First-principles data

InAlO3 (space group Pm-3m) (at 3 GPa) was studied in DFT-r2SCAN, where its N(E) within ~0.2 eV of EF equals 0.174 states/eV per atom. WMoIrPt (space group Pmm2) was studied in PW91, where its N(E) within ~0.2 eV of EF equals 0.519 states/eV per atom and its average Fermi velocity equals 5.280 10⁵ m/s. Within DFT-PBE, Ge1 Pd2 (space group P63/mmc, #194) (at 12 GPa) is found to have a lattice constant a of 4.254 Å, a unit-cell parameter c of 5.486 Å, a density of 11.03 g/cm³, a mean NN distance of 2.552 Å, a distance from palladium to the closest atom in its first coordination shell of 2.456 Å and a longest center-to-vertex distance in the Pd coordination polyhedron of 2.813 Å. In the lab, Ge1 Pd2 (Fe2P type, P-62m) at ambient pressure shows a density of 10.69 g/cm³ (X-ray density). C2 Cd1 Ga1 Sc1 (space group P-4m2, #115) was studied in SevenNet-0 (machine-learned potential), where its lowest zone-centre optic mode frequency (negative when imaginary) equals 86.68 cm-1.